Simulation summary

O diffusion along the (11-23)[1-100] symmetric tilt grain boundary in hcp Ru by DFT-PBEsol (remark: the same calculation in r2SCAN missed its lab check) => O interstitial migration barrier along [1-100] 0.73 eV, O interstitial migration barrier along [11-2-2] 1.05 eV
bcc Mo Σ9 (221)[1-10] symmetric tilt grain boundary, O diffusion by DFT-PBEsol (remark: the same calculation in r2SCAN missed its lab check) => O interstitial migration barrier along [1-10] 1.47 eV, O interstitial migration barrier along [11-4] 1.96 eV
O diffusion along the coincidence interface of Cu(111) with two sheets of graphene, near-coincidence match of 12:13 surface cells, in-plane rotation 16.1°, misfit accommodated by straining graphene -1.5% and -1.5% by rev-vdW-DF2 (remark: the same calculation in r2SCAN missed its lab check; an idealized interface) => O interstitial migration barrier along [-101] 0.39 eV, O interstitial migration barrier along [1-21] 0.39 eV
O diffusion in bulk Al by RPBE (remark: the same calculation in r2SCAN missed its lab check) => interstitial O hop barrier 1.01 eV